First-principles data

We ran r²SCAN on BiScOsO6 (P-31c) and found that its field gradient Vzz (Os) is -0.25 ×10²¹ V/m², its field gradient's asymmetry (Os) is 0.00, its quadrupole coupling size (Os) is 5.10 MHz and its highest NQR line (Os) is 2.55 MHz.
When BaAu2GeSeS3 (P1, #1) is calculated with r²SCAN+rVV10, the field gradient Vzz (Ge) is 0.73 ×10²¹ V/m².
We ran r²SCAN on Ti6AuC4 (Cmcm, #63) and found that its field gradient Vzz (Au) is 24.9 ×10²¹ V/m², its field gradient's asymmetry (Au) is 0.62, its quadrupole coupling size (Au) is 330 MHz and its highest NQR line (Au) is 175 MHz.
When La2HfIr4Si3 (P-4m2) is calculated with r²SCAN, the field gradient Vzz (Hf) is 13.1 ×10²¹ V/m².
We ran r²SCAN on Mg4Rh3Au (R-3m, #166) and found that its field gradient Vzz (Au) is 3.23 ×10²¹ V/m², its field gradient's asymmetry (Au) is 0.00, its quadrupole coupling size (Au) is 42.7 MHz and its highest NQR line (Au) is 21.3 MHz.
When EuPtSn (Pnma, #62) is calculated with r²SCAN, the field gradient Vzz (Pt) is 18.7 ×10²¹ V/m² and the field gradient's asymmetry (Pt) is 0.29.
We ran r²SCAN on Sc3AuC2 (P63/mmc, #194) and found that its field gradient Vzz (Au) is 17.5 ×10²¹ V/m², its field gradient's asymmetry (Au) is 0.00, its quadrupole coupling size (Au) is 231 MHz and its highest NQR line (Au) is 116 MHz.
We ran r²SCAN on K2Rh2NpS6 (C2/m, #12) and found that its field gradient Vzz (K) is -3.21 ×10²¹ V/m², its field gradient's asymmetry (K) is 0.18, its field gradient Vzz (Rh) is -1.30 ×10²¹ V/m² and its field gradient's asymmetry (Rh) is 0.22.